DFT results

Crystal & Case & Method & Remark & Result \\
\hline
amorphous HfO$_{2}$ slab, bare before 0.8 HF per nm² were added & recoil ejection of F from the surface, 1.19 nm² slab at 0 K, F launched at 7.94 eV along the outward normal from 0.21 Å below the top atom, 1 bond to substrate Hf, single run & r²SCAN molecular dynamics & the fragment may still share charge with the slab where its flight was stopped; a learned potential made the glass & atomic-sphere-projected spin magnetic moment of the fluorine at 6.2 fs into the trajectory 0.00 Bohr magnetons; atomic-sphere-projected spin magnetic moment of the fluorine at 13.25 fs into the trajectory 0.00 Bohr magnetons; atomic-sphere-projected spin magnetic moment of the fluorine at 19.95 fs into the trajectory 0.00 Bohr magnetons; atomic-sphere-projected spin magnetic moment of the fluorine at 28.84 fs into the trajectory 0.00 Bohr magnetons; atomic-sphere-projected spin magnetic moment of the fluorine at 37.84 fs into the trajectory 0.00 Bohr magnetons; atomic-sphere-projected spin magnetic moment of the fluorine at 48.34 fs into the trajectory 0.28 Bohr magnetons \\
low-cristobalite SiO$_{2}$(101) with 4.9 single silanol groups per nm², then 0.6 HF per nm² added & recoil ejection of F from the surface, 1.63 nm² slab at 0 K, F launched at 8.628 eV along the outward normal from 1.62 Å below the top atom, 1 bond to substrate Si, single run & r²SCAN molecular dynamics & - & atomic-sphere-projected spin magnetic moment of the fluorine at 5.99 fs into the trajectory 0.00 Bohr magnetons; atomic-sphere-projected spin magnetic moment of the fluorine at 12.99 fs into the trajectory 0.00 Bohr magnetons; atomic-sphere-projected spin magnetic moment of the fluorine at 19.84 fs into the trajectory 0.00 Bohr magnetons; atomic-sphere-projected spin magnetic moment of the fluorine at 30.34 fs into the trajectory 0.27 Bohr magnetons; atomic-sphere-projected spin magnetic moment of the fluorine at 39.34 fs into the trajectory 0.35 Bohr magnetons; atomic-sphere-projected spin magnetic moment of the fluorine at 51.34 fs into the trajectory 0.31 Bohr magnetons \\
AlN(0001), with NH2 on three in four of the top Al atoms and NH3 on the rest, then modified (NH2 replaced by F: 1.0 per nm²) & recoil ejection of F from the surface, kick along the outward normal to the F atom, which has 1 F-Al bond to the surface and lies 0.80 Å below the highest atom, 1.00 nm² cell at 0 K, one trajectory after a recoil of 9.106 eV & r²SCAN molecular dynamics & - & atomic-sphere-projected spin magnetic moment of the fluorine at 5.73 fs into the trajectory 0.00 Bohr magnetons; atomic-sphere-projected spin magnetic moment of the fluorine at 11.92 fs into the trajectory 0.00 Bohr magnetons; atomic-sphere-projected spin magnetic moment of the fluorine at 17.45 fs into the trajectory 0.00 Bohr magnetons; atomic-sphere-projected spin magnetic moment of the fluorine at 24.54 fs into the trajectory 0.00 Bohr magnetons; atomic-sphere-projected spin magnetic moment of the fluorine at 30.85 fs into the trajectory 0.00 Bohr magnetons; atomic-sphere-projected spin magnetic moment of the fluorine at 38.91 fs into the trajectory 0.00 Bohr magnetons \\